Simulation summary

GGA-PBEsol run on Al3CTa5 in No. 162, Al-site In (In_Al), 1-in-18 replacement finished: energy of substitution = 1.2 eV
HSE run on wadsleyite-type O4SiZn2, Zn-site Cd (Cd_Zn) (site 2 of 3), 1-in-8 replacement (remark: doubtful: it includes the strain energy of another functional's geometry) finished: energy of substitution = 1.2 eV